Computed values

When Cu2GaRuO4 (P-3m1) is calculated with DFT (r2SCAN), the copper 3d occupation number per atom is 9.6, the barycentre of the filled part of the Cu 3d band referenced to the valence band edge Ev is -2.24 eV, the gallium 4s occupation number per atom is 0.5, the barycentre of the filled part of the Ga 4s band referenced to the valence band edge Ev is -8.24 eV, the gallium 4p occupation number per atom is 0.7 and the barycentre of the filled part of the Ga 4p band referenced to the valence band edge Ev is -6.20 eV.

When CsRb2GaO3 (C2/m) is calculated with DFT (r2SCAN), the cesium 5p occupation number per atom is 5.9, the barycentre of the filled part of the Cs 5p band referenced to the valence band edge Ev is -7.67 eV, the rubidium 4p occupation number per atom is 5.9, the barycentre of the filled part of the Rb 4p band referenced to the valence band edge Ev is -10.27 eV, the gallium 4s occupation number per atom is 0.6 and the barycentre of the filled part of the Ga 4s band referenced to the valence band edge Ev is -5.31 eV.

We ran DFT (r2SCAN) on Ru₃YBa₄O₁₂ (Cm) and found that its barium 5p occupation number per atom is 5.9, its barycentre of the filled part of the Ba 5p band referenced to the valence band edge Ev is -12.33 eV, its yttrium 4d occupation number per atom is 1.3, its barycentre of the filled part of the Y 4d band referenced to the valence band edge Ev is -3.97 eV, its ruthenium 4d occupation number per atom is 5.8 and its barycentre of the filled part of the Ru 4d band referenced to the valence band edge Ev is -4.33 eV.

We ran DFT (r2SCAN) on Sn₄AgFe (I4/mcm) and found that its tin 5p occupation number per atom is 2.6 and its EF-referenced center of mass of the occupied Sn 5p partial DOS is -3.47 eV.

We ran r²SCAN+rVV10 on Sr₃GeP₄ (Pnma) and found that its germanium 4s occupation number per atom is 1.3, its barycentre of the filled part of the Ge 4s band referenced to the valence band edge Ev is -9.61 eV, its germanium 4p occupation number per atom is 2.5, its phosphorus 3p occupation number per atom is 4.2 and its barycentre of the filled part of the P 3p band referenced to the valence band edge Ev is -2.12 eV.

We ran DFT (r2SCAN) on Al₃VTi₄ (Pmma) and found that its titanium 3d occupation number per atom is 3.0, its EF-referenced center of mass of the occupied Ti 3d partial DOS is -1.58 eV, its vanadium 3d occupation number per atom is 3.8, its EF-referenced center of mass of the occupied V 3d partial DOS is -1.64 eV, its aluminum 3p occupation number per atom is 2.5 and its EF-referenced center of mass of the occupied Al 3p partial DOS is -2.93 eV.

When C₅H₅CuIN₃O (C2/c) is calculated with r²SCAN+rVV10, the nitrogen 2p occupation number per atom is 3.5, the barycentre of the filled part of the N 2p band referenced to the valence band edge Ev is -6.47 eV, the hydrogen 1s occupation number per atom is 0.6, the barycentre of the filled part of the H 1s band referenced to the valence band edge Ev is -8.30 eV, the iodine 5p occupation number per atom is 5.5 and the barycentre of the filled part of the I 5p band referenced to the valence band edge Ev is -3.14 eV.

When Pd₈Sb₂Te (C2/m) is calculated with DFT (r2SCAN), the tellurium 5s occupation number per atom is 1.7, the EF-referenced center of mass of the occupied Te 5s partial DOS is -12.76 eV, the tellurium 5p occupation number per atom is 4.0 and the EF-referenced center of mass of the occupied Te 5p partial DOS is -5.10 eV.